An O atom (bonded to 1 In, 1 Ga and 1 Zn; to 1 In and 2 Ga without the defect; 3.10 Å from the defect) at an O vacancy holding two H (charge +2; as one H on metal and a hydroxyl; the missing O was bonded to 2 Ga and 1 Zn; nearest metals Ga at 1.7 Å, Ga at 1.9 Å, In at 4.0 Å, Ga at 4.0 Å and Zn at 4.2 Å) in low-density non-crystalline InGaZnO4 (mass density 5.24 g/cm³) was studied in HSE06 on r2SCAN geometries (remark: such values missed their lab check; a learned potential made the glass), where its quadrupole coupling C_Q of ¹⁷O equals -4.07 MHz.